Calculated properties

1. In2Te5 (space group I4/m), (100) surface, 4.0 Å film: DFT (PBEsol) surface energy 0.38 J/m2